We ran LAK on FeB-type YNi (Pnma) (r2SCAN structure, axes b < c < a) and found that its mean Fermi velocity vF is 3.97 ×10⁵ m/s.
We ran HSE06 ΔSCF on r²SCAN geometries on a complex of substitutional nitrogen on the oxygen site and substitutional aluminum on the zinc site in IGZO (InGaZnO4) (P2/m, #10) (Ga and Zn ordered in rows, charge 0, on the O site with 2 Ga at 1.89 to 1.90 Å and 2 Zn at 1.99 to 2.34 Å, atom: N with 2 Ga at 1.89 Å, 1 Zn at 1.95 Å and 1 Al at 1.99 Å, part of the defect) (remark: such values missed their lab check) and found that its N 1s BE shift referenced to the nitrogen-on-oxygen defect with charge -1 is 0.80 eV.
We ran DFT (r2SCAN) on a Ga atom (bonded to 4 O; to 5 O without the defect; 2.85 Å from the defect) at interstitial H (charge +1; as a hydroxyl; nearest metals Ga at 2.4 Å, In at 2.7 Å, In at 2.7 Å, Ga at 2.9 Å and Ga at 3.1 Å) in amorphous multicomponent oxide with In, Ga and Zn cations in a mole ratio of 4:1:1 (remark: such values missed their lab check; a learned potential made the glass) and found that its gallium-71 quadrupolar coupling C_Q is 18.2 MHz and its quadrupolar asymmetry parameter ηQ is 0.17.
When the etch step (*O)Si(CH3)3 + SF4(g) → (*O)SiF(CH3)2 + CH3(SF3)(g) (SF4 replacing CH3) on TMS-capped α-cristobalite SiO2(101) (2.4 OTMS/nm², 2.4 OH/nm²) (1.63 nm² supercell) is calculated with RPBE//r²SCAN+rVV10 (remark: not checked against measurements; a better way to the gas may need less), the E_des(product) is -0.32 eV.